Calculated properties

According to MACE-MPA-0 (machine-learned potential), BiRb2AsO6 (space group No. 225) has a shear modulus (Hill average) of 44.33 GPa, a Young's modulus (Hill average) of 106.6 GPa, a highest zone-centre vibration of the computed cell of 535.7 cm⁻¹, an energy of mixing from RbBiO3 and RbAsO3 in the Pm-3m structure of -73.44 meV/atom, a Poisson's ratio (Hill average) of 0.202 and a longitudinal speed of sound in a polycrystal of 4.460 km/s. According to PET-OMat-S (machine-learned potential), ordered Al0.75Ga0.25Sb (space group No. 215) has a shear modulus (Hill average) of 28.98 GPa, a Young's modulus (Hill average) of 72.53 GPa, an energy of mixing from GaSb and AlSb in the F-43m structure of 1.684 meV/atom, a Poisson's ratio (Hill average) of 0.252, a Vickers hardness (empirical estimate) of 4.376 GPa and a longitudinal speed of sound in a polycrystal of 4.463 km/s.